First-principles data

crystal  space group  method  remark  heat of formation [eV per atom]
MgWRh2  P4/mmm  LDA  doubtful: it includes the strain energy of another functional's geometry  -0.33
Rb2TlKH4  Cmmm  PBEsol  -  -0.03
TaCuRhZn  I-4m2  LDA  doubtful: it relaxed to a cell whose proportions differ from the given one's by over 8%  -0.19
V3Mo5  Im-3m  PET-OMat-S (machine-learned potential)  -  -0.11
ordered Si1.5Ge0.5C  Imm2  MS1  doubtful: it includes the strain energy of another functional's geometry  0.15
Ca2PdPt  Fm-3m  PET-OMat-S (machine-learned potential)  -  -0.77
KNa2Au3P2  R-3m  r2SCAN+SOC  -  -0.52
NaAgGa2S4  I-4  PBEsol  -  -0.74
CdZn8  I4/mmm  MACE-MPA-0 (machine-learned potential)  -  0.04
Sr5CaGeO8  Immm  SevenNet-0+D3(BJ) (machine-learned potential)  -  -2.69
Cd4HgZnS6  P3m1  LDA  doubtful: it includes the strain energy of another functional's geometry  -0.62
ZrTiMoLi  F-43m  RPA@r2SCAN  -  0.15